- AuHg<sub>3</sub>O<sub>2</sub>Br (Cc, #9): r²SCAN+rVV10 density ρ 9.63 g cm⁻³, formation energy with respect to competing phases 177 meV atom⁻¹, cohesive energy 2.11 eV per atom
- Hg<sub>2</sub>SnS<sub>4</sub> (mercury tin sulfide) (I-4, #82): r²SCAN+rVV10 density ρ 6.14 g cm⁻³, formation energy with respect to competing phases 52 meV atom⁻¹, cohesive energy 2.77 eV per atom
- Ba2Cu5O6Br2 (Imm2): r²SCAN+rVV10 density ρ 4.83 g cm⁻³, formation energy with respect to competing phases 91 meV atom⁻¹, cohesive energy 4.37 eV per atom
- Na<sub>2</sub>MnBr<sub>4</sub> (sodium manganese bromide) (Cmmm, #65): r²SCAN+U density ρ 3.47 g cm⁻³, formation energy with respect to competing phases 3 meV atom⁻¹
- CrP<sub>2</sub> (chromium phosphide) (Cmc2<sub>1</sub>, #36), nonmagnetic calculation: DFT-PBE density ρ 4.90 g cm⁻³, cohesive energy 4.12 eV per atom, N(E<sub>F</sub>) 0.11 per eV per atom
- NiAs-type CrTe (P63/mmc): r²SCAN+rVV10 density ρ 6.38 g cm⁻³, formation energy with respect to competing phases 35 meV atom⁻¹, cohesive energy 3.49 eV per atom, N(E<sub>F</sub>) 0.37 per eV per atom
- Li<sub>2</sub>NiFeO<sub>4</sub> (lithium nickel iron oxide) (P2/c, #13): r²SCAN+U density ρ 4.69 g cm⁻³
- ZrIBr (Pnma, #62): r²SCAN+rVV10 density ρ 5.71 g cm⁻³, formation energy with respect to competing phases 3 meV atom⁻¹, cohesive energy 4.25 eV per atom
- MgVIr<sub>2</sub> intermetallic (Fm-3m, #225): DFT-PBE density ρ 13.27 g cm⁻³, cohesive energy 5.77 eV per atom, N(E<sub>F</sub>) 1.27 per eV per atom
- Y<sub>2</sub>Te<sub>3</sub> (yttrium telluride) (C2/m, #12): r²SCAN+rVV10 density ρ 5.42 g cm⁻³, formation energy with respect to competing phases 136 meV atom⁻¹, cohesive energy 4.79 eV per atom
- CsCu<sub>2</sub>AuSe<sub>2</sub> (cesium copper gold selenide) (C2/m, #12): DFT-PBE density ρ 5.30 g cm⁻³, formation energy with respect to competing phases -11 meV atom⁻¹, cohesive energy 3.16 eV per atom
- Ag3W4O13 (I4/mmm): DFT-r2SCAN density ρ 8.51 g cm⁻³, formation energy with respect to competing phases 105 meV atom⁻¹, cohesive energy 5.65 eV per atom, N(E<sub>F</sub>) 0.06 per eV per atom
- PbFe<sub>2</sub>O<sub>4</sub>·H<sub>2</sub>O (Cm, #8): r²SCAN+rVV10 density ρ 5.43 g cm⁻³, cohesive energy 4.57 eV per atom
- Ta<sub>5</sub>W<sub>2</sub>Os<sub>2</sub> intermetallic (C2/m, #12): DFT-PBE density ρ 18.20 g cm⁻³, formation energy with respect to competing phases 58 meV atom⁻¹, cohesive energy 8.48 eV per atom, N(E<sub>F</sub>) 0.46 per eV per atom
- Pr<sub>4</sub>S<sub>5</sub>F<sub>2</sub> (C2/m, #12): DFT-r2SCAN density ρ 5.13 g cm⁻³, formation energy with respect to competing phases 150 meV atom⁻¹
- Cs<sub>2</sub>CrSnCl<sub>6</sub> (cesium chromium tin chloride) (I4/mmm, #139): DFT-r2SCAN density ρ 3.61 g cm⁻³, cohesive energy 3.31 eV per atom, N(E<sub>F</sub>) 0.094 per eV per atom